r²SCAN on r²SCAN+rVV10 geometries run on hydroxyl-covered anatase TiO2(001) with a terminal OH density of 4.7 × 10¹⁴ cm⁻², C atom (in C4H13N2OTi; bonded to 3 H and N; one of 4 alike) of the adsorbed product of the step O-Ti(NMe2)3* + OH → O-Ti(NMe2)2(OH)* + NMe2 (earlier: Ti(NMe2)4 binds at O-H and loses NMe2 as HNMe2), at a coverage of 0.78/nm² (remark: the real surface's full reconstruction is left out; the product may have lower forms) finished: Bader charge of C (ground state) = 0.34 e, Bader charge of C (with the core hole, counting its charge) = -0.74 e, adsorbate's gain of Bader electrons with the core hole (which overstates the charge transfer) = 0.10, range of the initial-state C 1s shifts over the like atoms (highest less lowest) = 0.08 eV